Calculated properties

[r2SCAN] TiMnAl6 [P4/mmm]: nearest neighbours (Al–Al) = 2.70 Å, nearest neighbours (Mn–Al) = 2.70 Å, nearest neighbours (Ti–Al) = 2.70 Å
[r2SCAN+rVV10 shifted to the HSE06 gap] triclinic CuCsS4 [P-1]: refractive index at long wavelengths = 2.24, electronic permittivity = 5.02, refractive index at 589 nm = 2.45, birefringence at long wavelengths = 0.381, birefringence at 589 nm = 0.564, onset of direct absorption at 1 per μm = 2.33 eV
[r2SCAN+rVV10] triclinic C26H28CoF2N4O10 [P-1]: electron density of states mass = 12 m_e, effective density of conduction states at 300 K = 1e+21 per cm³, distance to the next conduction band of its spin = 0.47 eV, distance to the conduction bottom of the other spin = 0.49 eV, hole density of states mass = 15 m_e, effective density of valence states at 300 K = 1.4e+21 per cm³
[r2SCAN] ErRh2Si2 [I4/mmm]: mean Bader basin volume (Er) = 15.0 Å³, mean Bader basin volume (Rh) = 18.6 Å³, mean Bader basin volume (Si) = 13.8 Å³
[r2SCAN] tetragonal In2Pt9Mn [P4/mmm]: states at Fermi level with spin-orbit coupling = 0.80 per eV per atom
[r2SCAN] Zr5Co2Au2 [Cmce]: nearest neighbours (Co–Co) = 2.56 Å, nearest neighbours (Zr–Co) = 2.62 Å, nearest neighbours (Zr–Au) = 2.83 Å
[r2SCAN+rVV10] monoclinic NbRb2I4Br2 [C2/m]: formation energy = -1.3 eV per atom
[r2SCAN] cubic Ra4NaSb3O12 [Im-3m]: electrons per atom (filled shells, Sb 5s) = 0.7, band centre from the valence band top (filled shells, Sb 5s) = -7.57 eV, electrons per atom (filled shells, Sb 5p) = 1.1, band centre from the valence band top (filled shells, Sb 5p) = -4.22 eV, electrons per atom (filled shells, O 2p) = 5.2, band centre from the valence band top (filled shells, O 2p) = -1.62 eV
[r2SCAN] cubic GaMnNb6 [Pm-3]: nearest neighbours (Nb–Nb) = 2.53 Å, nearest neighbours (Nb–Mn) = 2.87 Å, nearest neighbours (Nb–Ga) = 2.89 Å
[r2SCAN] tetragonal Ni5HfAs [P4/mmm]: interband ε2 (3 eV) = 15, interband ε2 (5 eV) = 9.2
[r2SCAN+U] orthorhombic NpHgCs2Br6 [Pmmn]: largest spin moment within a sphere = 2.99 μB
[r2SCAN] Ba2Ag3GaSn4 [P-4m2]: density = 7.10 g/cm³
[r2SCAN] Sr2Pd6CuGe [C2/m]: unscreened plasma energy of free electrons = 3.73 eV, least unscreened plasma energy over polarisations = 3.39 eV, lowest plasmon = 9.02 eV, plasmonic quality −ε1/ε2 at 633 nm = 0.03, sunlight absorbed by an opaque piece = 46 %, daylight through a 10 nm film = 24 %
[r2SCAN shifted to the HSE06 gap] monoclinic RbGdSe2O8 [C2/m]: refractive index at 589 nm (along b) = 1.62, refractive index at 589 nm (perpendicular to the bc plane) = 1.62, refractive index at 589 nm (along c) = 1.65
[r2SCAN] tetragonal Sn2GaAu3 [I4/mmm], Sn-119 Moessbauer spectrometry: isomer shift against CaSnO3 or SnO2 (Sn) = 2.38 mm/s, quadrupole splitting (Sn) = 0.05 mm/s, field gradient Vzz (Sn) = -0.60 ×10²¹ V/m², field gradient's asymmetry (Sn) = 0.00
[r2SCAN] trigonal W2AlKO8 [P-3m1]: hole mass (in the ab plane) = 2.3 m_e, hole mass (along c) = 5.2 m_e